DFT results

vdW-DF-C09 run on Nb5S2 in I4/mmm finished: density of states within about 0.2 eV of the Fermi level = 0.683 states/eV per atom
LDA run on MoMnIrGe in F-43m finished: density of states within about 0.2 eV of the Fermi level = 0.348 states/eV per atom, mean Fermi velocity = 3.431 10⁵ m/s, spin polarisation near the Fermi level = 31.42 %, shear modulus (Hill average) = 99.17 GPa, Young's modulus (Hill average) = 264.5 GPa, elastic constant C11 = 366.1 GPa